r2SCAN+rVV10 predicts that the band of the bend of SiH bonded to three Si (6 modes per cell) at the reacting site after the step N-H* + HfCl4 → N-HfCl3* + HCl on Si(100)-2×1 saturated with one NH2 and one H per dimer (NH2 groups aligned on one side of the row) (1.2 nm² supercell) (remark: the product may have lower forms) has an intensity-weighted band center in the harmonic approximation of 620 cm⁻¹ and a harmonic band position after H → D exchange of 461 cm⁻¹.

r2SCAN with half a core hole gives an O atom (neighbours Ga at 1.86 Å (which has 4 O), Ga at 1.88 Å (4 O), In at 2.08 Å (5 O); 1.87 Å from the defect) at an O vacancy (charge +2; the missing O was bonded to 3 In and 1 Ga; nearest metals Ga at 2.1 Å, In at 2.4 Å, In at 2.6 Å, Ga at 3.2 Å and In at 3.3 Å) in amorphous In-Ga-O with In:Ga = 2:1 (remark: such values missed their lab check; a learned potential made the glass) a chemical shift of the O K absorption edge onset vs. the same atom with the defect absent of 0.39 eV and an E_centroid(with defect) − E_centroid(without defect) for the same atom's O K-edge absorption of 0.07 eV.

RPBE//rev-vdW-DF2 predicts that Al(CH3)2* + RhCl(CO)2* → Al(CH3)2Cl* + Rh(CO)2* on Rh(211) (remark: further bonds break past the saddle) has an activation energy Ea (reference: reactants adsorbed separately) of 0.35 eV.

ωB97M-V//ωB97X-D3(BJ) predicts that an intermediate of the gas-phase ligand exchange PtH2(MeCp)(CH3) + AlH3 → PtH3(MeCp) + AlH2(CH3) (singlet, with both the reactant and the product bonds) (remark: not checked against measurements) has a relative enthalpy at 298 K (vs. separated reactants) of -20.1 kJ mol⁻¹.

r2SCAN on r2SCAN+rVV10 geometries gives a Pca2_1 ZrO2 (101) slab in vacuum (8 cation layers) (polar c axis, coverage of 3 HCl per 37 Å² on each face) (remark: not checked against measurements; includes the effect of the field from its faces' net charge; the bare film is only metastable; it may have no barrier to the lower form; only metastable) a binding energy per adsorbed HCl relative to the pristine film (negative for favorable binding) of -1.442 eV.

ωB97M-V//ωB97X-D3(BJ) gives gaseous SiCl2(hfac) (name: dichloro(hexafluoroacetylacetonato)silicon) (remark: not checked against measurements) an adiabatic electron affinity EA_ad of 2.23 eV.

DD-r2SCAN gives a titanium dopant on a lanthanum site in hexagonal lanthanum oxide (total magnetic moment 1 μB for q = +2 and 0 μB for q = +1) a mass-weighted structural difference ΔQ = (Σ mi ΔR_i²)^½ between charge states +2 and +1 of 3.50 amu^½ Å and a largest atom displacement on changing charge state, +2/+1 of 0.20 Å.

rev-vdW-DF2 predicts that Cu(P(CH3)3)(acac) adsorbed on Al-terminated θ-CuAl2(001) precovered with 16.4 H per nm² (1.83 nm² cell, acac: acetylacetonate) (remark: the surface itself rearranges; a bond is so stretched that an adsorbate may be little more than its pieces; the layer rearranges into a higher form than its reference, and a lower one may exist; an adsorbed state may be short-lived; it may split as it lands; may include a further rebuilding of the surface) has an adsorbate net charge from Bader charge analysis of -2.21 e, an adsorbate-induced work function change of -1.51 eV and a highest adsorbate normal-mode frequency (harmonic approximation) of 3066 cm⁻¹.

r2SCAN ΔSCF on HSE06+D3(BJ) geometries predicts that an O atom (bonded to 1 H at 0.97 Å and 3 Hf at 2.10 to 2.67 Å; bonded to the added H; 2.7 Å into the amorphous HfO2 from the interface) at interstitial H (charge +1; 1.7 Å into the amorphous HfO2 from the interface) in a stack of amorphous HfO2 on monolayer WSe2 (remark: atoms' shifts narrowly missed their lab check; one small model of the interface; includes a wider rearrangement of the stack) has a ΔEB(O 1s) relative to the same atom in the defect-free system of 2.05 eV.

r2SCAN gives an O atom (bonded to 1 In and 3 Zn; 2.76 Å from the defect) at an O vacancy holding one H (charge +1; as H on metal; the missing O was bonded to 2 In and 2 Zn; nearest metals Zn at 1.9 Å, In at 2.1 Å, In at 2.2 Å, Zn at 2.7 Å and Zn at 3.4 Å) in amorphous In-Zn oxide (In:Zn = 1:2) (remark: such values missed their lab check; a learned potential made the glass; includes a lasting rearrangement of the glass; the sign means little, as η is near 1) a ¹⁷O quadrupole coupling constant (C_Q) of -1.50 MHz and a quadrupolar asymmetry of 0.94.

r2SCAN gives the 36 Zn atoms in amorphous In-Ga-Zn oxide (In:Ga:Zn = 1:1:2) (defect-free, quenched sample 8) (remark: such values missed their lab check; a learned potential made the glass) an average magnitude of the ⁶⁷Zn quadrupole coupling constant C_Q over all Zn atoms of 21.8 MHz, a mean abs(C_Q) of ⁶⁷Zn (29 sites, Zn–O CN = 4) of 21.6 MHz and a mean abs(C_Q) of ⁶⁷Zn (7 sites, Zn–O CN = 5) of 22.5 MHz.

optB88-vdW//rev-vdW-DF2 gives the SiHI2–H bond-breaking step SiH2I2* → SiHI2* + H* on Si-terminated TaSi2(10-12) with 7.9 CH3 nm⁻² preadsorbed (1.53 nm² surface supercell) (remark: the same calculation in rev-vdW-DF2 missed its lab check on clean surfaces' barriers; the layer has a lower arrangement that the search missed; the surface itself rearranges; the saddle is mainly another motion than the bond's breaking) a transition-state energy relative to the gas-phase reactant of 0.17 eV.

r2SCAN+rVV10 on r2SCAN geometries predicts that an extra Co atom in amorphous Hf2Si2O5N2 (charge -1, Fermi level at mid-gap, mean over cells' lowest sites) (remark: not checked against measurements; a learned potential made the glass) has a solution energy relative to bulk Co of 2.59 eV and an E_sol vs. isolated Co atom of -2.31 eV.

harmonic transition-state theory on r2SCAN+rVV10//rev-vdW-DF2 predicts that the reaction HfH(cyclo[CCHCHCHCH])Cl* → HfHCl* + cyclo[CCHCHCHCH]* on Hf/N-terminated HfN(100) (remark: the same calculation in rev-vdW-DF2 missed its lab check on barriers; DFT didn't follow the whole path) has a log10 of the forward rate coefficient in s⁻¹ at 200 °C of -8.5, a log10 of the forward rate coefficient in s⁻¹ at 300 °C of -4.7, a log10 of the forward rate coefficient in s⁻¹ at 400 °C of -2.1 and a common logarithm of the rate constant of the back reaction in s⁻¹ per site, at 300 °C and unit coverages of 7.5.

a collision-limit estimate on ωB97M-V//PBE0-D3(BJ) gives the gas-phase reaction Ca(Me-amd)2 → Ca(Me-amd) + Me-amd (Me-amd: N,N'-dimethylacetamidinato) (remark: not checked against measurements) a maximum possible log10 k∞ at 200 °C, k∞ in s⁻¹ of -26.5, a maximum possible log10 k∞ at 300 °C, k∞ in s⁻¹ of -18.3 and a maximum possible log10 k∞ at 400 °C, k∞ in s⁻¹ of -12.5.

RPBE on rescaled r2SCAN geometries predicts that interstitial P in PtAl2 [Fm-3m] (P takes a site of Pt and pushes that atom out, under 1 bar each of PH3 and H2, if no compound forms) (remark: not checked against measurements; the lowest interstitial has a host atom off its site, which may take a high barrier to reach; in the undisturbed crystal it would dissolve less, bind to vacancies much more strongly and perhaps move faster) has a log₁₀ solubility of P (P/host atomic ratio) at 100 °C of -2.1.

HSE06 on r2SCAN geometries gives an O atom (neighbours Ga at 1.88 Å (which has 4 O), Ga at 1.98 Å (4 O), Zn at 2.10 Å (4 O), In at 2.18 Å (5 O); 2.41 Å from the defect) at an O vacancy holding one H (charge +1; as H on metal; the missing O was bonded to 2 In, 1 Ga and 1 Zn; nearest metals Ga at 1.6 Å, Zn at 2.1 Å, In at 2.4 Å, In at 2.5 Å and Ga at 3.2 Å) in non-crystalline In–Ga–Zn oxide with [In]:[Ga]:[Zn] = 4:1:1 (remark: such values missed their lab check; a learned potential made the glass) a ¹⁷O quadrupole coupling constant (C_Q) of 2.00 MHz and a quadrupolar asymmetry of 0.45.

HSE06 predicts that an antimony dopant on a tellurium site in cubic Mg3CdTe4 [P-43m] (ordered alloy) has a nearest-neighbour Sb–Te distance, charge state +3 of 2.84 Å, an off-center displacement of Sb (charge state +3) of 1.59 Å, a nearest-neighbour Sb–Te distance, charge state +2 of 2.83 Å, an off-center displacement of Sb (charge state +2) of 1.11 Å, a nearest-neighbour Sb–Mg distance, charge state +1 of 2.76 Å and an off-center displacement of Sb (charge state +1) of 0.73 Å.

r2SCAN+rVV10 predicts that O_i at the (100) 180° domain wall in Pca2₁ HfO2 (tetragonal sense reversed at the wall, polar layers in step, q = -2, defect at (0, 0, 0.5) of the non-polar parent cell, 51 Å²/defect of wall, moving wall with O passing the cation plane) (remark: not checked against measurements) has an Eb of the pristine domain wall (same wall area) of 0.097 eV.

HSE06 gives a technetium dopant on a gallium site in beta-gallium oxide (charge +3, spin 1/2, on the Ga site with 4 O at a mean 1.84 Å, about Cs symmetry, nucleus: Ga with 4 O at 1.81 to 1.97 Å, 3.16 Å from the atom with the most spin, mean of 2 alike) (remark: the isotropic part lacks core polarization) a smallest-magnitude principal value of the ⁶⁹Ga hyperfine tensor of 25.7 MHz, an intermediate-magnitude principal value of the ⁶⁹Ga hyperfine tensor of 25.7 MHz and a ⁶⁹Ga principal hyperfine coupling constant (largest in magnitude) of 38.3 MHz.

r2SCAN gives an O atom (bonded to 3 In and 1 Ga; 3.37 Å from the defect) at interstitial H (charge +1; as a hydroxyl; nearest metals In at 2.5 Å, Ga at 2.7 Å, In at 2.7 Å, In at 2.8 Å and Ga at 2.9 Å) in amorphous In-Ga oxide (In:Ga = 1:1) (remark: not checked against measurements; a learned potential made the glass; without the cell's charged background, about 0.2 eV higher per unit of positive charge; with the core hole its sign may differ) an O 1s binding energy shift in the initial-state approximation, relative to the O mean in the pristine film of -0.07 eV and an initial-state O 1s core-level shift (CLS) from the same atom's binding energy in the pristine structure of 0.05 eV.

PBEsol gives a defect pair of a magnesium dopant on a calcium site and a calcium monovacancy in cubic calcium fluoride [Fm-3m] (minimum-energy geometry along the jump path) (remark: not checked against measurements) a relaxation volume in charge state -2 with the Fermi level at the valence band maximum of 9.4 Å^3 and a trace of the relaxation volume tensor for q = -2, EF at the CBM of -12.3 Å^3.

r2SCAN + T-matrix and Boltzmann transport predicts that a strontium dopant on a gallium site in rhombohedral indium gallium zinc oxide [R3m] (ordered model, q = -1, n_def = 1×10²⁰ cm⁻³, without phonon-carrier scattering) (remark: this method missed its lab check on dopants that give free carriers; the defect's scattering is probably a little low; the real, disordered material conducts heat much less well) has a ⟨τph-def⁻¹⟩ at 0.5 THz (IFC perturbation only) of 0.027 ns⁻¹, a ⟨τph-def⁻¹⟩ at 1 THz (IFC perturbation only) of 0.52 ns⁻¹, a ⟨τph-def⁻¹⟩ at 1.5 THz (IFC perturbation only) of 4.3 ns⁻¹, a ⟨τph-def⁻¹⟩ at 2 THz (IFC perturbation only) of 110 ns⁻¹, a ⟨τph-def⁻¹⟩ at 3 THz (IFC perturbation only) of 73 ns⁻¹ and a ⟨τph-def⁻¹⟩ at 4 THz (IFC perturbation only) of 76 ns⁻¹.

HSE06 on r2SCAN geometries gives a Zn atom (bonded to 4 O at 1.96 to 2.01 Å) (the higher in coupling of 2 such) in amorphous Ga-Zn-O with Ga:Zn = 1:5 (pristine, quenched model 7) (remark: such values missed their lab check; a learned potential made the glass) a zinc-67 quadrupolar coupling C_Q of 19.4 MHz.